Within r2SCAN, tetragonal Co2Pt8ZnCd [I4/mmm, tetragonal] is found to have a density of states within about 0.4 eV of the Fermi level of 0.661 states/eV per atom, a spin polarisation near the Fermi level of -31.60 % and a largest spin moment on one atom of 2.252 μB.

Within SOGGA, tetragonal Co4Nb3V [I4/mmm, tetragonal] is found to have a density of states within about 0.4 eV of the Fermi level of 1.135 states/eV per atom and an energy of mixing from CoV and CoNb in the P4/mmm structure of 27.80 meV/atom.

Within PBEsol, tetragonal Cu5PdSn2 [I4/mmm, tetragonal] is found to have a density of states within about 0.4 eV of the Fermi level of 0.329 states/eV per atom, a highest zone-centre vibration of the computed cell of 228.5 cm⁻¹ and an energy of mixing from Pd3Sn and Cu3Sn in the Pm-3m structure of -13.94 meV/atom.

trigonal WTiSe3Te [P3m1, trigonal] (-1.5% biaxial strain in the (0001) plane) was studied in HSE06+D3(BJ), where its density of states within about 0.4 eV of the Fermi level equals 0.286 states/eV per atom, its energy relative to the unstrained cell equals 5.972 meV/atom and its mean in-plane stress, positive in tension equals -2.854 GPa.